Calculated properties

HSE06 gives Ba4P2O (Cmce, orthorhombic) (-0.5% biaxial strain in the (001) plane) a calculated band gap of 1.64 eV.
PBEsol predicts that CsMgBeBr5 (P1, triclinic) has a calculated band gap of 4.27 eV.
SCAN predicts that NiCuAl2 (P4/mmm, tetragonal) (on the lattice of NiPtAl2) has a calculated band gap of 0.00 eV.
DD-RSH-CAM gives CaAuF5 (P-1, triclinic) (-1% biaxial strain in the (001) plane) a calculated band gap of 8.88 eV.
r2SCAN gives dinickel germanide (P63/mmc, hexagonal) (+2% biaxial strain in the (0001) plane, other dimensions held) a calculated band gap of 0.00 eV.
PBEsol predicts that RbClF (I4/mmm, tetragonal) has a calculated band gap of 2.98 eV.
TPSS gives Cu6SnSb (Fm-3m, cubic) a calculated band gap of 0.00 eV.
B1WC predicts that Cd4SSe2Te (P-4m2) (at 6 GPa) has a calculated band gap of 1.49 eV.
HSE06 gives Ni5Al2 (R-3m, rhombohedral) a calculated band gap of 0.00 eV.
HISS+SOC predicts that Ba2SrCd2 (P-3m1, trigonal) (on the lattice of Ba2SrIn2) has a calculated band gap of 0.00 eV.
r2SCAN+D3(BJ) predicts that HgSbS3 (Cmc21) has a calculated band gap of 0.00 eV.
SCAN predicts that ordered FrK3Te1.5Se0.5 (Fmm2, orthorhombic) (on the lattice of Fr2Rb6Te3Se) has a calculated band gap of 1.79 eV.
HSE06 predicts that LaIr2B2N (I4/mmm) (+0.8% uniaxial strain along [001]) has a calculated band gap of 0.00 eV.
OFR2 gives AuInSn2 (P4mm, tetragonal) a calculated band gap of 0.00 eV.
LAK predicts that ordered Cd0.5Zn0.5Se0.75Te0.25 (Pm, monoclinic) (+6.75% shear strain between [001] and [010]) has a calculated band gap of 1.43 eV.
PBEsol gives BeCdSSe (Pmm2, orthorhombic) a calculated band gap of 1.50 eV.
r2SCAN gives FeGa (Pm-3m, cubic) (on the lattice of FeAl) a calculated band gap of 0.00 eV.
r2SCAN+SOC gives VWP2 (P-3m1, trigonal) a calculated band gap of 0.00 eV.
r2SCAN+D3(BJ) predicts that Ti3Sn2S5Se5 (P3m1) (at 6 GPa) has a calculated band gap of 0.00 eV.
HSE06 predicts that SrMgCu2Cd2 (P-3m1, trigonal) has a calculated band gap of 0.00 eV.
r2SCAN predicts that ZnSeF (C2, monoclinic) (+2.4% biaxial strain in the (001) plane, other dimensions held) has a calculated band gap of 1.84 eV.
DSH+SOC predicts that MgBi2F12 (P-1, triclinic) has a calculated band gap of 7.93 eV.
PBEsol gives Sc2O (P63mc, hexagonal) a calculated band gap of 0.00 eV.
PBEsol gives ordered In0.25Ga0.5Al0.25As (P-42m, tetragonal) a calculated band gap of 0.43 eV.
r2SCAN0 predicts that SrAlGaB2O7 (R3, rhombohedral) (+1.5% biaxial strain in the (0001) plane) has a calculated band gap of 7.16 eV.
HISS gives ZrGeSb (P4/nmm, tetragonal) (+2% uniaxial strain along [001]) a calculated band gap of 0.00 eV.
DD-r2SCANH predicts that NaLi2BrI2 (I4/mmm, tetragonal) (at 2 GPa) has a calculated band gap of 6.66 eV.
HSE06 gives alpha-lead dioxide (Pbcn, orthorhombic) (+2.4% shear strain between [001] and [100]) a calculated band gap of 0.37 eV. As measured, unstrained PbO2 (β, P42/mnm) has an optical gap of 1.7 eV.
r2SCAN gives BaGe2P2 (C2/m) a calculated band gap of 0.00 eV.
PBEsol predicts that Zr4NiCo (I422) has a calculated band gap of 0.00 eV.
DD-RSH-CAM predicts that hexagonal zinc metatitanate has a calculated band gap of 6.08 eV. Experimentally, it has a band gap of 3.1 eV.
r2SCAN predicts that ordered Cs0.5Rb0.5AuTeSe2 (C2, monoclinic) (+1% uniaxial strain along [100]) (remark: doubtful: two programs disagree under PBEsol) has a calculated band gap of 1.31 eV.